Simulation summary

SrMg2N2 (P-3m1, no. 164) was studied in r2SCAN0, where its atomic volume equals 14 Å³/atom.
Within HSE06+BSE, KRb2TeF (P4/mmm, no. 123) is found to have a BSE refractive index at 589 nm of 2.283.
CdSn3O4 (Amm2, no. 38) (+1% biaxial strain in the (001) plane) was studied in r2SCAN+D3(BJ), where its average DOS within approximately ±0.2 eV of the Fermi level equals 0.026 states/eV per atom, its strain energy per atom equals 1.703 meV/atom and its average of the two in-plane principal stresses (tension taken as positive) equals 1.580 GPa.
Within HSE06 hybrid DFT, Y3AuZn2 (P-3m1, no. 164) is found to have an atomic volume of 23 Å³/atom.
Ba2CuZn (R3m, no. 160) was studied in r2SCAN+D3(BJ), where its atomic volume equals 37 Å³/atom.
Within DFT (PBEsol), Lu2SbO2 (I4/mmm) is found to have a ρ × λ parallel to the c axis of 3672 10⁻¹⁶ Ω m².
AuCuGaAl (Cmme) was studied in r2SCAN meta-GGA, where its ΔHf equals -0.1 eV/atom.
Ba4P2S (Cmce, no. 64) was studied in r2SCAN+D3(BJ)-ATM (remark: doubtful), where its average high-frequency dielectric constant equals 6.984 and its long-wavelength index of refraction (isotropic average) equals 2.643.
PtHg5 (Cmmm) was studied in AM05, where its calculated bandgap equals 0.0 eV.
Zn3Hg3SeTe5 (Pmm2, no. 25) was studied in DFT (PBEsol), where its ΔHf equals -0.3 eV/atom.
Ti3Sn2S5Se5 (P3m1, no. 156) (at 2 GPa) was studied in r2SCAN+D3(BJ), where its average DOS within approximately ±0.4 eV of the Fermi level equals 0.225 states/eV per atom.
Within rev-vdW-DF2, hexagonal HfB2 (-1.5% uniaxial strain along [11-20]) is found to have a minimum optical phonon frequency ω_min at the Γ point (imaginary modes negative) of 434.1 cm⁻¹.